Simulation summary

When a free-standing (001) film of 6 cation layers cut from brookite (Pbca) TiO2 (indexed on a 9.2 × 5.4 × 5.1 Å cell, bare) is calculated with LDA on r2SCAN+rVV10 geometries (remark: not checked against measurements; these methods wrongly put other TiO2 phases below rutile), the total energy referenced to the bulk rutile structure (space group P42/mnm) is 312.9 meV per cation and the relative energy of the corresponding bulk phase (bulk rutile, P42/mnm, taken as zero) is -31.7 meV per cation.